First-principles data

| compound | symmetry | case | method | calculated band gap [eV] |
|---|---|---|---|---|
| SrO$_{2}$ | #62 | (010) biaxial strain, ε = +1.5% | HSE06 | 4.40 |